Computed values

PET-OMat-S (machine-learned potential) run on orthorhombic Ag4 Ca1 La1 in Imm2 finished: lowest optical phonon frequency at Γ (imaginary shown as negative) = 56.96 cm-1
r²SCAN run on cubic Fe1 Nb3 in Fm-3m (remark: doubtful: a missing or small moment may come from starting with too little spin, or none) finished: lowest optical phonon frequency at Γ (imaginary shown as negative) = 209.3 cm-1
HSE06 run on tetragonal Cu2 La1 Sc1 in P4/mmm, at the lattice parameters of LaScZn2 finished: lowest optical phonon frequency at Γ (imaginary shown as negative) = 62.75 cm-1
r²SCAN run on FeB-type MnB in Pnma, -2% biaxial strain in the (100) plane finished: lowest optical phonon frequency at Γ (imaginary shown as negative) = 257.9 cm-1
r²SCAN run on AuLaO2 in R-3m, on the lattice of AgLaO2 finished: lowest optical phonon frequency at Γ (imaginary shown as negative) = 83.68 cm-1, average electronic part of the relative permittivity = 4.758, orientationally averaged refractive index in the long-wavelength limit = 2.181, optical anisotropy Δn (n_e − n_o) = -0.001
SOGGA11 run on NiGaP in F-43m, on the lattice of NiAlP finished: lowest optical phonon frequency at Γ (imaginary shown as negative) = 222.8 cm-1
PBEsol run on hexagonal In1 Ti5 in P-62m, ε_biax = +1% in the (0001) plane, all other strains zero finished: lowest optical phonon frequency at Γ (imaginary shown as negative) = 115.9 cm-1
PBEsol run on trigonal Ag2 O2 Sr1 in P-3m1 finished: lowest optical phonon frequency at Γ (imaginary shown as negative) = 63.43 cm-1
r²SCAN run on rhombohedral Au1 Cs3 K2 Sb2 in R-3m, (0001) plane strained biaxially by -1.2% finished: lowest optical phonon frequency at Γ (imaginary shown as negative) = 37.27 cm-1, average electronic part of the relative permittivity = 6.271, orientationally averaged refractive index in the long-wavelength limit = 2.504
EAM (force field) run on rhombohedral Al3 Ni1 W2 in R-3m, -3% [0001] uniaxial strain (remark: doubtful: it relaxed to a cell whose proportions differ from the given one's by over 8%) finished: lowest optical phonon frequency at Γ (imaginary shown as negative) = 57.08 cm-1
r²SCAN run on MgIn2Te4 in P-42m finished: lowest optical phonon frequency at Γ (imaginary shown as negative) = 44.00 cm-1, lattice thermal conductivity at 300 K, averaged over x, y and z = 4.070 W/mK, κ_L perpendicular to c at 300 K = 4.592 W/mK, c-axis lattice thermal conductivity at 300 K = 3.026 W/mK, lattice thermal conductivity (κ_xx + κ_yy + κ_zz)/3 at 300 K with one isotope per element = 4.138 W/mK
MACE-MPA-0 (machine-learned potential) run on orthorhombic Cu2 In6 La1 Y1 in Amm2 finished: lowest optical phonon frequency at Γ (imaginary shown as negative) = 15.96 cm-1
LDA run on trigonal Ga2 O1 Ti6 in P-3m1 finished: lowest optical phonon frequency at Γ (imaginary shown as negative) = 42.73 cm-1
PET-OMAD-S (machine-learned potential) run on rhombohedral As3 Ga1 In4 Sb2 in R3m, (11-20) plane strained biaxially by +0.5% finished: lowest optical phonon frequency at Γ (imaginary shown as negative) = 26.10 cm-1
PET-OMat-S (machine-learned potential) run on NaCl-type indium(III) arsenide, (001) plane strained biaxially by -2% finished: lowest optical phonon frequency at Γ (imaginary shown as negative) = 56.91 cm-1
PBEsol run on rhombohedral Ag1 Br6 Ca2 Li1 in R3, [1-100] axis strained by +4.5%, remaining dimensions unchanged finished: lowest optical phonon frequency at Γ (imaginary shown as negative) = 38.16 cm-1
PBEsol run on zinc orthosilicate-II, under an applied pressure of 9 GPa finished: lowest optical phonon frequency at Γ (imaginary shown as negative) = 82.55 cm-1, average electronic part of the relative permittivity = 3.497, orientationally averaged refractive index in the long-wavelength limit = 1.870, optical anisotropy Δn (n_e − n_o) = -0.024 [experiment: Zn2SiO4 (willemite, R-3) at ambient pressure: refractive index = 1.69 (at 589 nm, single value), size of the birefringence = 0.03 (at 589 nm)]
HSE06 run on TiPt4Al in Cmmm, +1% biaxial strain in the (001) plane finished: lowest optical phonon frequency at Γ (imaginary shown as negative) = 59.01 cm-1
rVV10 run on rhombohedral MnS2 (manganese disulphide) in R-3m finished: lowest optical phonon frequency at Γ (imaginary shown as negative) = 239.7 cm-1
MACE-MPA-0 (machine-learned potential) run on rhombohedral ZnSnF6 (zinc hexafluorostannate) in R-3 finished: lowest optical phonon frequency at Γ (imaginary shown as negative) = 91.16 cm-1
PBEsol run on Zn3SnTe4 in I-42m finished: lowest optical phonon frequency at Γ (imaginary shown as negative) = 23.28 cm-1
HISS run on tetragonal Ir4 Nb1 in I4/m finished: lowest optical phonon frequency at Γ (imaginary shown as negative) = 107.3 cm-1
PBEsol run on orthorhombic Ga1 Si1 Ti1 in Cmcm, (001) plane strained biaxially by -2.4% finished: lowest optical phonon frequency at Γ (imaginary shown as negative) = 118.2 cm-1
MACE-MPA-0 (machine-learned potential) run on tetragonal Al1 Hf1 Ir2 Y1 in I-4m2 finished: lowest optical phonon frequency at Γ (imaginary shown as negative) = 81.06 cm-1
PBEsol run on NbWIr6 in P-6m2 finished: lowest optical phonon frequency at Γ (imaginary shown as negative) = 110.7 cm-1, phonon resistivity ρ_ph perpendicular to c at T = 300 K = 14.89 μΩ·cm, phonon-induced electrical resistivity in the c direction at 300 K = 11.01 μΩ·cm, electron-phonon coupling constant λ = 0.293, mean free path of electrons at 300 K = 11.93 nm
HSE06 run on full-Heusler NbNi2Ga finished: lowest optical phonon frequency at Γ (imaginary shown as negative) = 137.8 cm-1
r²SCAN run on rhombohedral Cd3 Mg2 Se1 Te4 in R3m finished: lowest optical phonon frequency at Γ (imaginary shown as negative) = 22.48 cm-1
PET-OMat-S (machine-learned potential) run on tetragonal C2 Cr2 Sr1 in I4/mmm, (001) plane strained biaxially by +0.5% finished: lowest optical phonon frequency at Γ (imaginary shown as negative) = -39.38 cm-1
PBEsol run on orthorhombic Ca2 O5 Rb1 Ta1 in Immm finished: lowest optical phonon frequency at Γ (imaginary shown as negative) = 91.98 cm-1, average electronic part of the relative permittivity = 4.087, orientationally averaged refractive index in the long-wavelength limit = 2.022
PBEsol run on tetragonal Ru3 Ta1 Ti2 in P4/mmm finished: lowest optical phonon frequency at Γ (imaginary shown as negative) = 94.85 cm-1
HSEsol run on tetragonal Rh3 Ta2 Y1 in P4/mmm finished: lowest optical phonon frequency at Γ (imaginary shown as negative) = 58.49 cm-1
PBEsol run on rhombohedral Mg2 Se1 Te3 Zn2 in R3m, [11-20] axis strained by +2%, remaining dimensions unchanged finished: lowest optical phonon frequency at Γ (imaginary shown as negative) = 29.62 cm-1